Simulation summary

Formula  System  Functional  Remark  Result
SiH2Cl2 on a free-standing MoS2 monolayer  undissociated, 0.72 molecules/nm²  rev-vdW-DF2//r2SCAN+rVV10  not checked against measurements  adsorption energy (negative if bound) -0.32 eV
Ru monomer on bare TiN(100)  -  RPBE  the same calculation in r2SCAN+rVV10 missed its lab check on metal adatoms; the program warned about an electronic state  adsorption energy from the free atom (negative if bound) -3.147 eV
gas-phase dissociative electron attachment e⁻ + BH3(NCMe) → BH2(NCMe) + H⁻  NCMe: acetonitrile  r2SCAN-D4//ωB97X-D3(BJ)  not checked against measurements  thermochemical threshold energy at 0 K 2.29 eV
gas-phase dissociation AlMe2(OSiMe3)⁻ → AlMe(OSiMe3)⁻ + CH3  -  ωB97M-V//ωB97X-D3(BJ)  not checked against measurements; the ion is at best metastable  dissociation energy at 0 K 2.31 eV